Computed values

Calculations on a 2D slab of As1 Pb1 Se1 with r2SCAN yield a formation energy of -0.03 eV/atom. With PBEsol, we obtain for BaBC7 (Amm2) a formation energy of -0.15 eV/atom. Calculations on Ge3 Ir1 Ni3 Si1 (Pm) with vdW-DF-cx (remark: doubtful: it includes the strain energy of another functional's geometry) yield a formation energy of -0.35 eV/atom. Calculations on Pb2ZrTiO6 (P4/mmm) with PBE yield a formation energy of -2.35 eV/atom. With PET-OMAD-S (machine-learned potential), we obtain for Sn3Si5 (R3m) a formation energy of 0.13 eV/atom. With AM05, we obtain for Ca2 La1 Li1 O12 Ti4 (I4/mmm) (remark: doubtful: it includes the strain energy of another functional's geometry) a formation energy of -3.16 eV/atom. With rSCAN, we obtain for AgCu3O2 (R-3m) (remark: doubtful: it includes the strain energy of another functional's geometry) a formation energy of -0.40 eV/atom. Calculations on Ga1 In1 N2 (P4/mmm) with PET-MAD-S 1.6 (machine-learned potential) yield a formation energy of 0.05 eV/atom.